Simulation summary

According to PBE, Cs₃SbAsI₉ (P3m1, no. 156) has an energy of mixing ΔE_mix (reference states: Cs₃Sb₂I₉ and Cs₃As₂I₉, both in space group P3̄m1) of -1.244 meV per atom.